| Formula | Case | Method | Remark | Energy change on moving the solute from its most stable bulk Cu site to the most stable segregation site (negative if bound) [eV] |
|---|---|---|---|---|
| B at the Σ19 (331)[1-10] symmetric tilt grain boundary in fcc Cu | 0.9 solute atoms/nm² | r2SCAN meta-GGA | this method missed its lab check | -1.63 |